First-principles data

compound	system	functional	remark	transition-state energy relative to that on the clean surface, both referenced to the gas phase [eV]
RhCl(CO)2* + B* → Rh(CO)2* + BCl* on Rh(211) (10.3 B/nm² precoverage)	slab area 1.07 × 10⁻¹⁴ cm² per cell	rev-vdW-DF2	this method missed its lab check on clean surfaces' barriers; the surface itself rearranges; the clean surface was searched harder than the layer	0.93
reaction Cu(P(CH3)3)(Cp)* + H* → Cu(P(CH3)3)* + CpH* on Al-terminated θ-CuAl2(001) precovered with 16.4 H per nm²	slab area 1.83 × 10⁻¹⁴ cm² per cell	RPBE//rev-vdW-DF2	the barrier may be too high, as the path starts above the reactants' lowest state; the surface itself rearranges; the layer rearranges into a higher form than its reference, and a lower one may exist; may include a further rebuilding of the surface; DFT didn't follow the whole path; the clean surface's cell may differ in width; the clean surface's value is doubtful; it binds differently on the clean surface	1.62
elementary step N2O* → NO* + N* on CH2CHCH2-covered Mo(110) with 2.7 preadsorbed CH2CHCH2 per nm²	slab area 1.12 × 10⁻¹⁴ cm² per cell	RPBE//rev-vdW-DF2	the clean surface's value is doubtful	-0.10
elementary step SiH3CH3* → SiH2CH3* + H* on the Si termination of TaSi2(10-12) at 15.7 nm⁻² F precoverage	slab area 1.53 × 10⁻¹⁴ cm² per cell	r2SCAN+rVV10//rev-vdW-DF2	the same calculation in rev-vdW-DF2 missed its lab check on clean surfaces' barriers; the layer has a lower arrangement that the search missed; the surface itself rearranges; counts from the reactant's rearranged layer; the search may have missed a lower arrangement of the layer; may include a further rebuilding of the surface; it binds differently on the clean surface	0.82